bare Mo(110), reaction MoCp2H2 → MoH(C5H5)2* + H* (MoCp2H2 = bis(cyclopentadienyl)dihydridomolybdenum) at a full inhibitor layer of (dimethylamino)trimethylsilane (bound by SiMe3(NMe2) → SiC5H14N* + ½ H2; 2.0 per nm²), 1.54 nm² cell by optB88-vdW//r²SCAN+rVV10 (remark: not checked against measurements; the inhibitors move aside, over an unknown barrier; the top may be a constrained point on the way into the layer) -> transition-state energy (relative to the separated reactants) 0.22 eV, shift of the transition-state energy by the inhibitor (inhibited less uninhibited surface, each at its best site) 2.97 eV